crystal	space group	method	mean distance from the Li site to its 12 nearest neighbours [Å]
PtLi5	C2/m, no. 12	r2SCAN meta-GGA	2.887